DFT results

crystal	symmetry	case	theory	result
Sc₂InGaO₆	P3̄m1	-	MACE-MPA-0 (machine-learned potential)	Voigt–Reuss–Hill shear modulus 41.90 GPa; E_VRH 114.8 GPa; C11 221.8 GPa; C12 182.9 GPa; C13 76.34 GPa; C33 231.9 GPa
TiCrNiAl	F4̄3m	-1.2% [001] uniaxial strain	MACE-MPA-0 (machine-learned potential)	lowest q = 0 optical phonon frequency ν_opt (minus sign if imaginary) 191.7 cm-1
ordered Hg₀.₇₅Zn₀.₂₅Se	R3m	-	HSE	calculated band-gap energy 0.2 eV
Zr3CuAu2Ga3Sn3	P-1	-3% biaxial strain in the (010) plane	HSE	calculated band-gap energy 0.0 eV
Rb₂BaPtO₄	I4̄m2	-	r2SCAN+D3(BJ)-ATM	electronic DOS in a window of about ±0.2 eV centered on the Fermi energy 1.339 states/eV per atom
Ag₂Pd₃Zn	P4/mmm	-	LDA	volume 14 Å3/atom
TePI	P3m1	-	TASK	calculated band-gap energy 1.0 eV
In₃Al₂P₂As₃	R3m	(0001) plane strained biaxially by -0.5%	B3LYP	calculated band-gap energy 1.2 eV